Calculated properties

| compound | space group | case | theory | remark | result |
|---|---|---|---|---|---|
| beta-Si3N4 | P63/m | complex of Ge on the Si site and C on the Si site (Ge_Si–C_Si), charge -1, spin 1/2, about C1 symmetry, nucleus: Si with 4 N at 1.73 to 1.75 Å, 2.71 Å from the atom with the most spin | PBEsol on HSE06 geometries | the isotropic part lacks core polarization | isotropic ²⁹Si hyperfine coupling a -22.3 MHz; axial ²⁹Si hyperfine coupling b (A∥ = a + 2b) -2.14 MHz |
| (2×2)-O/Ru(0001), 0.25 ML in hcp hollow sites | - | band of the C-C stretch of CH3 bonded to C (2 modes per cell) at the reacting site after the step ZnEt2 → ZnEt* + Et*, A_cell = 1.0 nm² | GGA-PBEsol | the product may have lower forms | mean length of the stretching bonds 1.516 Å |